We ran DFT-PBEsol on HfTi3N4 in Pm-3m and found that its lattice parameter a is 4.298 Å, its theoretical density is 7.911 g/cm^3 and its average nearest-neighbor distance is 2.149 Å.
When LaNd3Cr4O12 in Pm, no. 6 is calculated with PBE+U, the lattice parameter a is 5.495 Å, the length of lattice vector b is 7.825 Å, the lattice parameter c is 5.616 Å and the interaxial angle β in the conventional cell is 90.00 °.